First-principles data

Ba<sub>6</sub>RhAu<sub>2</sub> [#58] | r2SCAN | formation energy per atom -0.5 eV/atom